We ran r2SCAN, intrinsic part, bands filled at 300 K on Sr5Tl3 in #140 (remark: without its moments) and found that its σSH (r2SCAN, spin ∥ spin current) is 184 ħ/e S/cm and its spin Hall conductivity (r2SCAN) is 420 ħ/e S/cm.